Simulation summary

| crystal | space group | case | method | remark | result |
|---|---|---|---|---|---|
| TiPtIn | P$\bar{6}$2m | - | MACE-MPA-0 (machine-learned potential) | - | V/N 18.0 Å³/atom |
| Th$_{3}$N$_{4}$ | R$\bar{3}$m | neutral N$_{i}$ center, supercell of 28 atoms, under nitrogen-rich conditions | MACE-MPA-0 (machine-learned potential) | - | E$_{f}$ 1.72 eV |
| Cd1 Cu2 Ge1 S1 Se3 | Cm | (010) face, 16.0 Å thick layer | HSE | - | theoretical E$_{g}$ (direct) 1.511 eV |
| Sr$_{2}$TeBr$_{2}$ | R$\bar{3}$m | two-dimensional crystal, 3 layers thick | HSE06+D3 | doubtful: the cell may not be fully relaxed | cleaving energy 0.14 J/m² |
| Ge3SeTe2 | P3m1 | (11-20) surface, 6.1 Å film | r²SCAN | - | ionization potential 5.17 eV |
| K$_{3}$H$_{2}$F | Immm | (100) face, 9.7 Å thick | SCAN+rVV10 | doubtful: it includes the strain energy of another functional's geometry | surface energy σ 0.42 J/m² |
| IrRh$_{2}$Ni$_{2}$Al$_{5}$ | R3m | - | BLYP | doubtful: it includes the strain energy of another functional's geometry | enthalpy of formation -0.83 eV per atom |
| Pd7SnGe2 | I4/mmm | (100) surface, 6.0 Å film | r2SCAN+SOC | doubtful: it includes the strain energy of another functional's geometry | surface energy σ 1.28 J/m² |
| CsVP$_{2}$S$_{7}$ | C2 | - | TM | - | net magnetization 0.18 μ_B/atom |
| CsPO$_{2}$H$_{2}$ | Pnma | (001) face, 11.9 Å thick | GGA-PBEsol | - | ionization potential 5.41 eV |
| ScInAlN$_{3}$ | P2/m | neutral V$_{In}$ center (site 2 of 2), 48-atom simulation cell | r²SCAN | - | mean radial displacement of the defect's first coordination shell (positive outward) 0.082 angstrom; largest displacement of a host atom 0.136 angstrom |
| Ga3Al3N5P | Cm | neutral Ga vacancy (site 3 of 3), 36-atom cell, from the pure elements | r2SCAN+SOC | doubtful: it includes the strain energy of another functional's geometry | E$_{f}$ 6.15 eV |
| InBiTe2 | R3m | (11-20) surface, 11.0 Å film | HISS | - | ionization potential 4.71 eV |
| ordered SnS$_{1.5}$Se$_{0.5}$ | P3m1 | Sb$_{Sn}$ center (next to 6 S), 1 in every 8 substituted | r2SCAN+D3(BJ) | - | a-axis lattice constant 3.711 angstrom; c 12.02 angstrom; mean dopant-site bond length (CN = 6) 2.637 angstrom; volumetric strain based on volume per atom 0.266 % |
| Pt2ZnGe2 | - | (11-20) film, about 9 Å thick (on the ordered crystal's own axes), with Ni for the outermost Pt | HSE | - | DOS within ~0.2 eV of E$_{F}$ 0.259 states/eV per atom |
| Zn2PBr | I-42d | neutral Zn vacancy, 32-atom cell | DFT-LDA | - | theoretical widest band gap in the vicinity of the Fermi level 1.578 eV; theoretical gap between the highest occupied and lowest unoccupied levels 1.578 eV |
| InAlTe$_{3}$ | Cc | - | r2SCAN+D3(BJ)-ATM | doubtful | directionally averaged hole effective mass (harmonic mean) 0.431 m₀ |
| Sc4WRu5 | P4/mmm | (110) surface, 4.4 Å film | HISS | doubtful: it includes the strain energy of another functional's geometry | surface energy σ 2.36 J/m² |
| WAgCu | - | (100)-oriented film, ~11 Å thick, outermost Ag replaced by Ni | HSE | - | theoretical band gap 0.00 eV |
| BaPt4In | F-43m | - | GGA-PBEsol | doubtful | DOS within ~0.4 eV of E$_{F}$ 0.364 states/eV per atom |
| In$_{3}$Ga$_{3}$N$_{4}$As$_{2}$ | P3m1 | Si$_{Ga}$ center (site 2 of 3), 1 in every 9 substituted | r²SCAN | - | mean dopant-site bond length (CN = 3) 1.769 angstrom; volumetric strain based on volume per atom -0.175 % |
| SnSb$_{2}$Te$_{4}$ | R$\bar{3}$m | Na$_{Sn}$ center, 1 in every 4 substituted | GGA-PBEsol | doubtful: it includes the strain energy of another functional's geometry | ΔE$_{sub}$ -0.75 eV |
| SrAg$_{2}$Al$_{5}$ | Immm | - | r2SCAN+D3(BJ)-ATM | - | DOS within ~0.4 eV of E$_{F}$ 0.272 states/eV per atom |
| Zr$_{4}$AlC$_{2}$Sb | P$\bar{6}$m2 | (11$\bar{2}$0) face, 5.0 Å thick | GGA-PBEsol | - | DOS within ~0.2 eV of E$_{F}$ 0.659 states/eV per atom |
| Be$_{4}$B | P4/nmm | (100) face, 6.7 Å thick | BEEF-vdW | - | surface energy σ 2.20 J/m² |
| CaHfCu$_{4}$Al$_{2}$ | P$\bar{6}$m2 | Mo$_{Hf}$ center, 1 in every 4 substituted | r²SCAN | - | ΔE$_{sub}$ 1.77 eV |
| KNO$_{2}$ | P2$_{1}$/c | (010) face, 4.8 Å thick | SevenNet-l3i5 (machine-learned potential) | - | surface energy σ 0.24 J/m² |
| BaScAgS$_{2}$Se | Cmcm | - | vdW-DF-C09 | - | theoretical E$_{g}$ (direct) 1.186 eV |
| Rh$_{2}$Al$_{2}$Ge | P$\bar{3}$m1 | - | r²SCAN | - | V/N 15.3 Å³/atom |
| Sc$_{3}$SiC | Pm$\bar{3}$m | As$_{Si}$ center, 1 in every 7 substituted | r²SCAN | - | ΔE$_{sub}$ -0.58 eV |
| Ca2RuNiGe2 | P-4m2 | - | PBEsol+DMFT | - | largest local d moment surviving at long times in the paramagnet 0.094 Bohr magnetons; largest instantaneous d-shell moment m$_{inst}$ 1.435 Bohr magnetons |
| Ti$_{3}$Sn | Pm$\bar{3}$m | Cr$_{Sn}$ center, 1 in every 8 substituted | r²SCAN | - | a-axis lattice constant 4.134 angstrom; mean dopant-site bond length (CN = 12) 2.800 angstrom; volumetric strain based on volume per atom -1.758 % |